Computed values

[B2GP-PLYP-D3(BJ)//ωB97X-D3(BJ)] gaseous Se(SiMe3)⁺, triplet, cation of: (trimethylsilyl)selenium (remark: the singlet is spin-contaminated, so the true gap is probably about twice this): Eel(S = 0) − Eel(S = 1) = 0.43 eV
[B2GP-PLYP-D3(BJ)//ωB97X-D3(BJ)] gaseous MoF2(NH2)⁻, triplet, anion of: amidodifluoromolybdenum (remark: the singlet is spin-contaminated, so the true gap is probably about twice this; a ground state's spin is unsure; spin-contaminated): Eel(S = 0) − Eel(S = 1) = 0.32 eV